Simulation summary

HSE06-D3(BJ)//r2SCAN+rVV10 run on non-crystalline SiO2 with 4.1 surface OH groups per square nanometer, full inhibitor layer of CF3COOH (bound by CF3COOH + OH* → C2O2F3* + H2O), 1.45 nm² supercell, coverage of 3.4 molecules/nm² (remark: r2SCAN+rVV10 missed its lab check on layers' densities and losses; one patch of a glass that a learned potential made; the slab has a lower form) finished: total reaction energy of the layer divided by its number of molecules = 0.18 eV, reaction energy for refilling the vacancy left by the most weakly bound molecule = 0.38 eV
RPBE//r2SCAN+rVV10 run on pristine Mo(110), full inhibitor layer of CF3C2H4SH (bound by CF3C2H4SH → C3H4SF3* + ½ H2), 1.54 nm² supercell, coverage of 5.9 molecules/nm² (remark: r2SCAN+rVV10 missed its lab check on layers' densities and losses; its electronic state is in doubt) finished: total reaction energy of the layer divided by its number of molecules = -0.99 eV, reaction energy for refilling the vacancy left by the most weakly bound molecule = 0.27 eV
optB88-vdW//r2SCAN+rVV10 run on non-crystalline Al2O3 with 7.2 surface OH groups per square nanometer, full inhibitor layer of pyrrole (bound by pyrrole + OH* → C4H4N* + H2O), 1.11 nm² supercell, coverage of 2.7 molecules/nm² (remark: r2SCAN+rVV10 missed its lab check on layers' densities and losses; one patch of a glass that a learned potential made; sensitive to the site; the slab has a lower form; this layer may not form) finished: total reaction energy of the layer divided by its number of molecules = 0.12 eV, reaction energy for refilling the vacancy left by the most weakly bound molecule = 0.14 eV